Simulation summary

Formula  Symmetry  Theory  Magnetic moment [μB/atom]
RaSiF6  F-43m, #216  r²SCAN  0.00